Calculated properties

r²SCAN gives Sr2YCu3O6 (space group P4/mmm) a distance between the nearest copper and oxygen atoms of 1.80 angstrom, a distance between the nearest yttrium and oxygen atoms of 2.39 angstrom and a distance between the nearest strontium and oxygen atoms of 2.72 angstrom.
r²SCAN+U+rVV10 gives Li2Mn(SO4)2·2H2O (space group P21/c) a distance between the nearest hydrogen and oxygen atoms of 0.98 angstrom, a distance between the nearest sulfur and oxygen atoms of 1.47 angstrom, a distance between the nearest lithium and oxygen atoms of 1.99 angstrom and a distance between the nearest manganese and oxygen atoms of 2.16 angstrom.
r²SCAN predicts that InAuTi4 (space group Cmmm) has a distance between the nearest gold and indium atoms of 2.83 angstrom and a nearest-neighbour Ti–Ti distance of 2.83 angstrom.
r²SCAN gives IrFe2Nb (space group P4/mmm) a distance between the nearest iron and iridium atoms of 2.66 angstrom and a distance between the nearest niobium and iron atoms of 2.66 angstrom.
r²SCAN predicts that Ti2ZrHfN4 (space group P2/m) has a distance between the nearest titanium and nitrogen atoms of 2.16 angstrom, a distance between the nearest hafnium and nitrogen atoms of 2.22 angstrom and a distance between the nearest zirconium and nitrogen atoms of 2.25 angstrom.
r²SCAN predicts that Mg3ScS4 (space group I4/mmm) has a distance between the nearest magnesium and sulfur atoms of 2.58 angstrom and a distance between the nearest scandium and sulfur atoms of 2.60 angstrom.
r²SCAN predicts that Zr2PaBa3O9 (space group P-3m1) has a distance between the nearest zirconium and oxygen atoms of 2.09 angstrom, a distance between the nearest protactinium and oxygen atoms of 2.24 angstrom and a distance between the nearest barium and oxygen atoms of 3.00 angstrom.
r²SCAN+rVV10 predicts that NpRa2S6 (space group P4_2/nmc) has a nearest-neighbour S–S distance of 2.07 angstrom, a distance between the nearest neptunium and sulfur atoms of 2.78 angstrom and a distance between the nearest radium and sulfur atoms of 3.29 angstrom.
r²SCAN+rVV10 predicts that Cs3SbBr7 (space group P4/mbm) has a distance between the nearest antimony and bromine atoms of 2.67 angstrom and a distance between the nearest cesium and bromine atoms of 3.57 angstrom.
r²SCAN+rVV10 gives Bi2CsBr7 (space group P-1) a distance between the nearest bismuth and bromine atoms of 2.67 angstrom and a distance between the nearest cesium and bromine atoms of 3.74 angstrom.
r²SCAN predicts that Al9Ag4Sc11 (space group Cmmm) has a distance between the nearest scandium and silver atoms of 2.77 angstrom, a nearest-neighbour Al–Al distance of 2.83 angstrom, a distance between the nearest silver and aluminum atoms of 2.89 angstrom and a distance between the nearest scandium and aluminum atoms of 2.93 angstrom.
r²SCAN predicts that Pd2RhMg8 (space group C2/m) has a distance between the nearest magnesium and rhodium atoms of 2.64 angstrom and a distance between the nearest magnesium and palladium atoms of 2.69 angstrom.
r²SCAN gives CrNb14Ti (space group Cmmm) a nearest-neighbour Nb–Nb distance of 2.80 angstrom, a distance between the nearest niobium and chromium atoms of 2.82 angstrom and a distance between the nearest titanium and niobium atoms of 2.83 angstrom.
r²SCAN+rVV10 predicts that C17H11MnN5S2 (space group C2/c) has a distance between the nearest carbon and hydrogen atoms of 1.08 angstrom, a distance between the nearest carbon and nitrogen atoms of 1.18 angstrom, a distance between the nearest carbon and sulfur atoms of 1.61 angstrom and a distance between the nearest manganese and nitrogen atoms of 2.02 angstrom.
r²SCAN predicts that SrMnZr2N4 (space group Cmcm) has a distance between the nearest manganese and nitrogen atoms of 1.95 angstrom, a distance between the nearest zirconium and nitrogen atoms of 2.12 angstrom and a distance between the nearest strontium and nitrogen atoms of 2.58 angstrom.
r²SCAN+rVV10 predicts that C10H8Br4N2Pt (space group Pc) has a distance between the nearest hydrogen and carbon atoms of 1.08 angstrom, a distance between the nearest nitrogen and carbon atoms of 1.34 angstrom, a distance between the nearest nitrogen and platinum atoms of 2.05 angstrom and a distance between the nearest platinum and bromine atoms of 2.46 angstrom.
r²SCAN gives W8Ta (space group I4/mmm) a nearest-neighbour W–W distance of 2.71 angstrom and a distance between the nearest tantalum and tungsten atoms of 2.78 angstrom.
r²SCAN predicts that Sn2NiBaGe (space group I4mm) has a distance between the nearest nickel and germanium atoms of 2.38 angstrom, a distance between the nearest nickel and tin atoms of 2.61 angstrom and a distance between the nearest barium and germanium atoms of 3.42 angstrom.
r²SCAN gives TlCO3 (space group R-3) a distance between the nearest carbon and oxygen atoms of 1.29 angstrom and a distance between the nearest thallium and oxygen atoms of 2.27 angstrom.
r²SCAN gives CsLuB4H16 (space group I4_1/a) a distance between the nearest boron and hydrogen atoms of 1.20 angstrom, a distance between the nearest lutetium and hydrogen atoms of 2.24 angstrom and a distance between the nearest cesium and hydrogen atoms of 3.15 angstrom.
r²SCAN predicts that HgGd (space group Pm-3m) has a distance between the nearest gadolinium and mercury atoms of 3.23 angstrom.
r²SCAN predicts that Ca2Pt2Ag (space group C2/c) has a nearest-neighbour Pt–Pt distance of 2.63 angstrom, a distance between the nearest platinum and silver atoms of 2.71 angstrom and a distance between the nearest calcium and platinum atoms of 2.95 angstrom.
r²SCAN gives IrPm2LiO6 (space group P2_1/c) a distance between the nearest iridium and oxygen atoms of 1.93 angstrom, a distance between the nearest lithium and oxygen atoms of 2.03 angstrom and a distance between the nearest promethium and oxygen atoms of 2.33 angstrom.
r²SCAN+rVV10 predicts that AuSb2 (space group Cmcm) has a distance between the nearest gold and antimony atoms of 2.74 angstrom.